{"formula": "Na2TlPSe4", "sg": "I-42m", "xc": "HSE06", "theoretical band gap [eV]": 2.83}